Calculations on a complex of an In atom occupying a Hf lattice site and a Ta atom occupying a Hf lattice site (In_Hf–Ta_Hf) in monoclinic hafnium dioxide [P2_1/c, monoclinic] (charge state -1, total spin 1/2, approximate point group C1) with PBEsol on HSE06 geometries yield an integrated spin density summed over all Hf sites of 0.15 electrons, an integrated spin density summed over all In sites of 0.01 electrons, an integrated spin density summed over all O sites of 0.29 electrons and an integrated spin density summed over all Ta sites of 0.56 electrons.